DFT results

The (221) surface of LuRh3B (space group Pm-3m) was studied in r2SCAN, where its surface energy equals 2.44 J/m².
The (110) surface of Nb4FeP (space group I422) was studied in r2SCAN, where its surface energy equals 2.62 J/m².
A (110) slab of chalcopyrite copper aluminum sulfide was studied in r2SCAN, where its surface energy equals 0.64 J/m².
A (01-12) slab of Al1 Fe6 Ga2 (space group P-3m1, No. 164) was studied in r2SCAN, where its surface energy equals 1.80 J/m².
Within r2SCAN+rVV10, a (110) slab of wurtzite-derived Mg2PN3 is found to have a surface energy of 2.07 J/m².
Within r2SCAN, a (11-26) slab of N3 Sc1 W1 (space group R3c, No. 161) is found to have a surface energy of 1.66 J/m².
Within r2SCAN+rVV10, a (102) slab of Ag2 Mg1 Si1 Te4 (space group I-42m, No. 121) is found to have a surface energy of 0.42 J/m².
A (010) slab of Cd2 Dy1 Pd1 (space group Cmcm, No. 63) was studied in r2SCAN, where its surface energy equals 1.10 J/m².